First-principles data

Ba2Ir3PtSn4 (space group P-4m2, no. 115) by r²SCAN -> reflectance (450 nm) 43 %, reflectance (550 nm) 54 %, reflectance (633 nm) 55 %, reflectance (650 nm) 55 %
Sr3Cu9Ga2 (space group Immm, no. 71) by r²SCAN -> reflectance (450 nm) 52 %, reflectance (550 nm) 58 %, reflectance (633 nm) 65 %, reflectance (650 nm) 66 %
HfPd2Cu (space group Pmmn) by r²SCAN -> reflectance (450 nm) 48 %, reflectance (550 nm) 50 %, reflectance (633 nm) 49 %, reflectance (650 nm) 48 %
NiPdGe (space group P4/nmm, no. 129) by r²SCAN -> reflectance (450 nm) 49 %, reflectance (550 nm) 52 %, reflectance (633 nm) 54 %, reflectance (650 nm) 55 %
Ti9In2Ga (space group P4/mmm, no. 123) by r²SCAN -> reflectance (450 nm) 50 %, reflectance (550 nm) 57 %, reflectance (633 nm) 63 %, reflectance (650 nm) 63 %
Fe2Ge (space group P-62m, no. 189) by r²SCAN -> reflectance (450 nm) 53 %, reflectance (550 nm) 59 %, reflectance (633 nm) 62 %, reflectance (650 nm) 63 %
Pd2Pt5Zn2 (space group C2/m) by r²SCAN -> reflectance (450 nm) 63 %, reflectance (550 nm) 68 %, reflectance (633 nm) 71 %, reflectance (650 nm) 71 %
LaPd2Bi (space group P6_3/mmc, no. 194) by r²SCAN -> reflectance (450 nm) 41 %, reflectance (550 nm) 35 %, reflectance (633 nm) 28 %, reflectance (650 nm) 31 %
Ca2Cu3ZnGe4 (space group P-4m2, no. 115) by r²SCAN -> reflectance (450 nm) 40 %, reflectance (550 nm) 40 %, reflectance (633 nm) 54 %, reflectance (650 nm) 55 %
BiThTe (space group P4/nmm, no. 129) by r2SCAN+rVV10 -> reflectance (450 nm) 45 %, reflectance (550 nm) 38 %, reflectance (633 nm) 35 %, reflectance (650 nm) 35 %
Y3S4 (space group Cmmm, no. 65) by r²SCAN -> reflectance (450 nm) 15 %, reflectance (550 nm) 10 %, reflectance (633 nm) 8 %, reflectance (650 nm) 7 %
B2 HoRh by r²SCAN -> reflectance (450 nm) 33 %, reflectance (550 nm) 44 %, reflectance (633 nm) 58 %, reflectance (650 nm) 60 %
RhPt2Zn6 (space group C2/m) by r²SCAN -> reflectance (450 nm) 51 %, reflectance (550 nm) 59 %, reflectance (633 nm) 63 %, reflectance (650 nm) 64 %
Sr3FeGe2O9 (space group P-3m1, no. 164) by r2SCAN+U -> reflectance (450 nm) 15 %, reflectance (550 nm) 10 %, reflectance (633 nm) 8 %, reflectance (650 nm) 8 %
Sr2Au3In2 (space group Cmcm, no. 63) by r²SCAN -> reflectance (450 nm) 52 %, reflectance (550 nm) 53 %, reflectance (633 nm) 54 %, reflectance (650 nm) 55 %
Ca2Au3Zn4Al (space group P-4m2) by r²SCAN -> reflectance (450 nm) 67 %, reflectance (550 nm) 74 %, reflectance (633 nm) 75 %, reflectance (650 nm) 74 %
YMgPdCu (space group F-43m, no. 216) by r²SCAN -> reflectance (450 nm) 26 %, reflectance (550 nm) 56 %, reflectance (633 nm) 78 %, reflectance (650 nm) 80 %
Mg2AuIn8 (space group P4/mmm) by r²SCAN -> reflectance (450 nm) 88 %, reflectance (550 nm) 87 %, reflectance (633 nm) 87 %, reflectance (650 nm) 87 %
La2MgAl3 (space group P6_3/mmc, no. 194) by r²SCAN -> reflectance (450 nm) 63 %, reflectance (550 nm) 65 %, reflectance (633 nm) 61 %, reflectance (650 nm) 61 %
Fe4CoGe2 (space group R-3m, no. 166) by r²SCAN -> reflectance (450 nm) 50 %, reflectance (550 nm) 55 %, reflectance (633 nm) 57 %, reflectance (650 nm) 57 %
La2Au3Ge (space group Pmm2, no. 25) by r²SCAN -> reflectance (450 nm) 42 %, reflectance (550 nm) 46 %, reflectance (633 nm) 50 %, reflectance (650 nm) 52 %
CaNbO3 (space group R3c, no. 161) by r²SCAN -> reflectance (450 nm) 6 %, reflectance (550 nm) 3 %, reflectance (633 nm) 36 %, reflectance (650 nm) 43 %
Ca2Rh4IrB4 (space group Fmmm, no. 69) by r²SCAN -> reflectance (450 nm) 44 %, reflectance (550 nm) 47 %, reflectance (633 nm) 55 %, reflectance (650 nm) 55 %
IrAg2Ga8 (space group C2/m, no. 12) by r²SCAN -> reflectance (450 nm) 66 %, reflectance (550 nm) 67 %, reflectance (633 nm) 65 %, reflectance (650 nm) 64 %
Ag3BiO4 (space group P-43n, no. 218) by r²SCAN -> reflectance (450 nm) 33 %, reflectance (550 nm) 28 %, reflectance (633 nm) 22 %, reflectance (650 nm) 21 %
Y3Zn2 (space group P4/mmm, no. 123) by r²SCAN -> reflectance (450 nm) 50 %, reflectance (550 nm) 48 %, reflectance (633 nm) 49 %, reflectance (650 nm) 49 %
Ba2In2Sn (space group C2/m) by r²SCAN -> reflectance (450 nm) 46 %, reflectance (550 nm) 44 %, reflectance (633 nm) 46 %, reflectance (650 nm) 46 %
TbNiSn (space group Pnma, no. 62) by r²SCAN -> reflectance (450 nm) 43 %, reflectance (550 nm) 42 %, reflectance (633 nm) 47 %, reflectance (650 nm) 48 %
VNi15Sn4 (space group P4/mmm, no. 123) by r²SCAN -> reflectance (450 nm) 56 %, reflectance (550 nm) 65 %, reflectance (633 nm) 67 %, reflectance (650 nm) 68 %
Mg2Ag5Au5 (space group C2/m, no. 12) by r²SCAN -> reflectance (450 nm) 59 %, reflectance (550 nm) 79 %, reflectance (633 nm) 88 %, reflectance (650 nm) 88 %
MoRh4Ir (space group Cmmm, no. 65) by r²SCAN -> reflectance (450 nm) 72 %, reflectance (550 nm) 75 %, reflectance (633 nm) 76 %, reflectance (650 nm) 76 %
Pa2AsON (space group P3m1, no. 156) by r²SCAN -> reflectance (450 nm) 35 %, reflectance (550 nm) 44 %, reflectance (633 nm) 33 %, reflectance (650 nm) 32 %